DFT results

Q: What does DFT-r2SCAN give for a dilute Si solute in WMo (Fd-3m)?
A: The enthalpy of solution of Si is -0.07 eV, the E_sol(Si) at the solubility limit is 1.23 eV and the lattice volume change per dissolved silicon atom is -3.6 Å3.